First-principles data

formula  experimental value  theory  remark  result
PrMg2(100)/SrS(100) interface  -  r2SCAN+rVV10  this method failed a lab check: work of separation  ideal work of separation 0.992 J/m2
hexagonal CdSe(10-10) covered by BeO(11-20)  -  r2SCAN+rVV10 with HSE06 band edges  -  E_v(BeO) - E_v(CdSe) -2.71 eV; E_c(BeO) - E_c(CdSe) 5.43 eV
V3Sn(100)/LiOH(001) interface  -  r2SCAN+rVV10  -  shortest film–substrate distance 2.28 Å; interface dipole Δ 2.70 eV
MoP(10-10)/CaS(100) stack  -  r2SCAN+rVV10 with HSE06 band edges  this method failed a lab check: a barrier's change between two metals on one substrate  Schottky barrier Φ_n 2.00 eV; Schottky barrier Φ_p 1.40 eV
monolayer MoSSe (S side down) on Sb(0001)  -  r2SCAN+rVV10 with HSE06 band edges  this method failed a lab check: a barrier's change between two contacts, against spectra  Schottky barrier Φ_n 0.166 eV; Schottky barrier Φ_p 1.78 eV
cubic BN  bulk modulus 369 GPa (cubic)  r2SCAN  -  B_0 392 GPa
Fm-3m CdF2(111) on F-43m GaP(111)A, fit 3  -  r2SCAN+rVV10  -  ideal work of separation 1.57 J/m2; shortest film–substrate distance 1.93 Å; interface dipole Δ -0.570 eV
Fm-3m Li2S(111) on P63mc CdS(10-10)  -  r2SCAN+rVV10 with HSE06 band edges  -  E_v(Li2S) - E_v(CdS) -0.444 eV; E_c(Li2S) - E_c(CdS) 1.69 eV